Computed values

formula; symmetry; case; functional; remark; result; lab value
FeGa; No. 63; -; DFT-LDA; not the ground state; magnetization M 0.90 Bohr magnetons per atom; -
Ca4CdSe6Sr; No. 12; -; r2SCAN meta-GGA; -; "average high-frequency dielectric constant 5.505; orientationally averaged refractive index in the long-wavelength limit 2.346"; -
stannite Cu2GeS4Zn; No. 121; -; HSE06 hybrid DFT; -; calculated bandgap energy 1.70 eV; band gap 2.25 eV (stannite, 300 K, direct)
O6P2Pd; No. 53; -1.5% strain applied along the [100] axis; MACE-MPA-0 (machine-learned potential); -; "strain energy Es 0.979 meV atom⁻¹; uniaxial stress (+ tensile, − compressive) -1.349 GPa"; -